The reaction [C4H9S]* + MoO2Cl2 → Cl* + [C4H9S]MoO2Cl at a full inhibitor layer of butanethiol (bound by BuSH + F* → C4H9S* + HF; 4.2 per nm²), less one molecule per cell, on amorphous HfO2 with 6.7 F per nm² (1.19 nm² cell) was studied in ωB97M-V//r²SCAN+rVV10 (remark: not checked against measurements; one patch of a glass that a learned potential made; other bonds change too; the slab has a lower form), where its reaction energy (from the separated reactants to the adsorbed products) equals -0.97 eV and its reaction energy (from the separated reactants to the separated products) equals 0.44 eV. The reaction O-H* + Hf(MeCp)2Me(OMe) → O-Hf(MeCp)2Me* + MeOH (Hf(MeCp)2Me(OMe) = methoxo(methyl)bis(methylcyclopentadienyl)hafnium) on (101) surface of α-cristobalite SiO₂ with 4.9 single Si-OH groups per nm² (1.63 nm² supercell) was studied in optB88-vdW//r²SCAN+rVV10 (remark: not checked against measurements), where its reaction energy (from the separated reactants to the adsorbed products) equals -1.71 eV, its reaction energy (from the separated reactants to the separated products) equals -0.93 eV and its desorption energy of the gaseous product equals 0.78 eV.